Within PBE, MnSnO3 (R-3) (on the lattice of MnGeO3) is found to have a magnetization M of 0.00 μB per atom.
Within PBE, HgZnS2 (P3m1) is found to have a CBM effective mass of 0.07 mₑ.
In2GaAlO6 (P-6m2) (+1.5% uniaxial strain along [0001]) was studied in SevenNet-0+D3(BJ) (machine-learned potential), where its volume per atom equals 11.5 Å^3/atom.
GeC (No. 156) ((0001) in-plane biaxial strain of -3%) was studied in SevenNet-l3i5+D3(BJ) (machine-learned potential), where its volume per atom equals 11.3 Å^3/atom.
Within LDA, VTa2N3 (No. 174) ((0001) in-plane biaxial strain of -2.25%) is found to have an out-of-plane strain normal to (0001) of 1.123 %.
AgScSTe (No. 25) was studied in PBEsol, where its arithmetic mean of the Voigt and Reuss shear moduli equals 30.91 GPa, its isotropic Young's modulus in the Voigt–Reuss–Hill (VRH) scheme equals 77.88 GPa, its VRH Poisson's ratio equals 0.260, its longitudinal sound velocity v_l (polycrystalline) equals 4.039 km/s, its v_t (polycrystal) equals 2.300 km/s and its Debye temperature from elastic constants equals 270.8 K.
Within PBE+U, CaMgCr4O8 (Pmmn) is found to have a largest local magnetic moment (spin contribution) of 2.920 Bohr magnetons.
Within vdW-DF-cx, CoRuSi4 (No. 166) (pressure: 16 GPa) is found to have a calculated band gap of 0.00 eV.
NiW2 (No. 139) (constrained to the W2Mo lattice) was studied in PBE, where its electronic DOS in a window of about ±0.2 eV centered on the Fermi energy equals 1.413 states/eV per atom and its average electron speed at the Fermi level equals 2.210 10⁵ m/s.
In2NiS4 thiospinel was studied in AM05, where its magnetization M equals 0.20 μB per atom.
Within r2SCAN, Al8Fe4Th (No. 139) is found to have a magnetization M of 0.53 μB per atom.
Within PBE+D3(BJ), Mo3NbS8 (No. 187) (remark: doubtful) is found to have an electronic DOS in a window of about ±0.4 eV centered on the Fermi energy of 0.188 states/eV per atom.